First-principles data

| compound | case | method | remark | result |
|---|---|---|---|---|
| amorphous InGaZnO4 of low density (5.53 g/cm³) | In atom (bonded to 5 O at 2.07 to 2.39 Å), defect-free, quenched sample 5 | r2SCAN | such values missed their lab check, which had only other elements; a learned potential made the glass; the sign means little, as η is near 1 | quadrupole coupling C_Q of ¹¹⁵In 190 MHz; field-gradient asymmetry η 0.96 |
| amorphous In<sub>2</sub>O<sub>3</sub> (a-In<sub>2</sub>O<sub>3</sub>) | In atom (bonded to 5 O; 3.37 Å from the defect) at an O vacancy (charge +2; the missing O was bonded to 3 In; nearest metals In at 2.1 Å, In at 2.5 Å, In at 3.3 Å, In at 3.4 Å and In at 3.5 Å) | HSE06 on r2SCAN geometries | such values missed their lab check, which had only other elements; a learned potential made the glass; includes a lasting rearrangement of the glass | quadrupole coupling C_Q of ¹¹⁵In 308 MHz |
| amorphous multicomponent oxide with In, Ga and Zn cations in a mole ratio of 3:1:2 | In atom (neighbours O at 2.11, 2.13, 2.30, 2.32 and 2.33 Å; H at 1.82 Å; nearest metal Zn at 3.03 Å; 1.82 Å from the defect) at an O vacancy holding two H (charge 0; as two H on metals; the missing O was bonded to 4 In; nearest metals In at 1.9 Å, In at 2.2 Å, In at 2.4 Å, In at 2.4 Å and Ga at 3.4 Å) | LAK on r2SCAN geometries | such values missed their lab check, which had only other elements; a learned potential made the glass; the sign means little, as η is near 1 | quadrupole coupling C_Q of ¹¹⁵In 280 MHz; field-gradient asymmetry η 0.92 |
| amorphous multicomponent oxide with In, Ga and Zn cations in a mole ratio of 4:2:3 | In atom (bonded to 5 O; to 6 O without the defect; 2.52 Å from the defect) at an O vacancy (charge +2; the missing O was bonded to 2 In, 1 Ga and 1 Zn; nearest metals Ga at 2.1 Å, In at 2.4 Å, In at 2.5 Å, Zn at 2.7 Å and In at 3.0 Å) | HSE06 on r2SCAN geometries | such values missed their lab check, which had only other elements; a learned potential made the glass | quadrupole coupling C_Q of ¹¹⁵In -140 MHz |
| amorphous multicomponent oxide with In, Ga and Zn cations in a mole ratio of 10:1:1 | In atom (bonded to 6 O; 3.91 Å from the defect) at an O vacancy (charge +2; the missing O was bonded to 2 In and 1 Ga; nearest metals In at 2.0 Å, In at 2.2 Å, Ga at 2.3 Å, In at 3.6 Å and Zn at 3.8 Å) | r2SCAN | such values missed their lab check, which had only other elements; a learned potential made the glass; includes a lasting rearrangement of the glass | quadrupole coupling C_Q of ¹¹⁵In -334 MHz; field-gradient asymmetry η 0.49 |
| amorphous In-Zn mixed oxide with a molar In-to-Zn ratio of 1:3 | In atom (bonded to 5 O; 3.28 Å from the defect) at an O vacancy holding two H (charge +2; as one H on metal and a hydroxyl; the missing O was bonded to 3 In and 1 Zn; nearest metals Zn at 2.1 Å, In at 2.1 Å, In at 2.2 Å, In at 2.7 Å and Zn at 2.8 Å) | HSE06 on r2SCAN geometries | such values missed their lab check, which had only other elements; a learned potential made the glass | quadrupole coupling C_Q of ¹¹⁵In 212 MHz |
| amorphous multicomponent oxide with In, Ga and Zn cations in a mole ratio of 4:1:1 | In atom (with a share of the trapped electrons; neighbours O at 2.09, 2.18, 2.23 and 2.49 Å; nearest metal Zn at 3.06 Å; 1.69 Å from the defect) at an O vacancy (charge 0; the missing O was bonded to 3 In and 1 Zn; nearest metals In at 1.7 Å, In at 2.1 Å, Zn at 2.3 Å, In at 2.4 Å and Zn at 3.3 Å) | LAK on r2SCAN geometries | such values missed their lab check, which had only other elements; a learned potential made the glass; it may ionize in a larger cell | quadrupole coupling C_Q of ¹¹⁵In 169 MHz; field-gradient asymmetry η 0.65 |
| amorphous In-Ga mixed oxide with a molar In-to-Ga ratio of 3:1 | In atom (bonded to 5 O; 2.31 Å from the defect) at an O vacancy (charge 0; the missing O was bonded to 4 In; nearest metals In at 1.8 Å, In at 2.2 Å, In at 2.3 Å, In at 2.4 Å and Ga at 3.6 Å) | r2SCAN | such values missed their lab check, which had only other elements; a learned potential made the glass | quadrupole coupling C_Q of ¹¹⁵In 237 MHz; field-gradient asymmetry η 0.86 |
| amorphous multicomponent oxide with In, Ga and Zn cations in a mole ratio of 2:1:1 | In atom (bonded to 5 O; 3.74 Å from the defect) at an O vacancy (charge 0; the missing O was bonded to 2 Ga and 1 Zn; nearest metals Ga at 1.4 Å, Ga at 1.5 Å, Zn at 2.1 Å, Ga at 2.8 Å and Ga at 3.7 Å) | HSE06 on r2SCAN geometries | such values missed their lab check, which had only other elements; a learned potential made the glass | quadrupole coupling C_Q of ¹¹⁵In 120 MHz |
| amorphous In-Zn mixed oxide with a molar In-to-Zn ratio of 5:1 | In atom (bonded to 6 O; 3.35 Å from the defect) at an O vacancy holding one H (charge +1; as H on metal; the missing O was bonded to 4 In; nearest metals In at 2.2 Å, In at 2.3 Å, In at 2.5 Å, In at 2.7 Å and Zn at 2.9 Å) | HSE06 on r2SCAN geometries | such values missed their lab check, which had only other elements; a learned potential made the glass | quadrupole coupling C_Q of ¹¹⁵In 185 MHz |
| amorphous In-Zn oxide (In:Zn = 1:1) | In atom (bonded to 5 O and 1 H; to 5 O without the defect; 1.84 Å from the defect) at interstitial H (charge -1; as H on metal; nearest metals Zn at 1.7 Å, In at 1.8 Å, Zn at 2.5 Å, In at 2.8 Å and Zn at 3.3 Å) | HSE06 on r2SCAN geometries | such values missed their lab check, which had only other elements; a learned potential made the glass; usually not the lowest form at this charge | quadrupole coupling C_Q of ¹¹⁵In 333 MHz |
| amorphous multicomponent oxide with In, Ga and Zn cations in a mole ratio of 2:2:1 | In atom (bonded to 6 O at 2.07 to 2.38 Å), defect-free, quenched sample 4 | r2SCAN with semicore states | such values missed their lab check, which had only other elements; a learned potential made the glass | quadrupole coupling C_Q of ¹¹⁵In 308 MHz |
| amorphous In-Ga-Zn oxide (In:Ga:Zn = 3:2:1) | In atom (bonded to 5 O; 3.32 Å from the defect) at interstitial H (charge +1; as a hydroxyl; nearest metals Ga at 2.4 Å, In at 2.6 Å, Zn at 2.6 Å, Ga at 2.8 Å and In at 3.1 Å) | r2SCAN | such values missed their lab check, which had only other elements; a learned potential made the glass | quadrupole coupling C_Q of ¹¹⁵In -203 MHz; field-gradient asymmetry η 0.49 |
| amorphous multicomponent oxide with In, Ga and Zn cations in a mole ratio of 5:1:3 | In atom (bonded to 5 O; to 6 O without the defect; 2.15 Å from the defect) at an O vacancy (charge 0; the missing O was bonded to 2 In, 1 Ga and 1 Zn; nearest metals Ga at 1.8 Å, In at 2.1 Å, In at 2.1 Å, Zn at 2.5 Å and Ga at 3.5 Å) | r2SCAN | such values missed their lab check, which had only other elements; a learned potential made the glass | quadrupole coupling C_Q of ¹¹⁵In -139 MHz; field-gradient asymmetry η 0.88 |
| amorphous multicomponent oxide with In, Ga and Zn cations in a mole ratio of 2:1:3 | In atom (bonded to 5 O at 2.03 to 2.36 Å), defect-free, quenched sample 2 | HSE06 on r2SCAN geometries | such values missed their lab check, which had only other elements; a learned potential made the glass | quadrupole coupling C_Q of ¹¹⁵In -213 MHz |
| amorphous multicomponent oxide with In, Ga and Zn cations in a mole ratio of 3:1:1 | In atom (bonded to 5 O at 2.06 to 2.19 Å), defect-free, quenched sample 3 | LAK on r2SCAN geometries | such values missed their lab check, which had only other elements; a learned potential made the glass | quadrupole coupling C_Q of ¹¹⁵In 90 MHz |